Task: estimate the DFT-HSE06 result for an N vacancy with added F near the interface of HfO2 on GaN(0001) (1.5 Å into the GaN from interface 1, the Ga face, (0001), of GaN against HfO2) (remark: one site in one model; the defect moves or rebonds away from this site; includes a wider rearrangement of the stack; its depth differs with its charge; not checked against measurements).
Answer: binding energy of F (positive for bound) referenced to the F interstitial 5.1 Å deep in GaN, EF at the conduction-band minimum of GaN 1.63 eV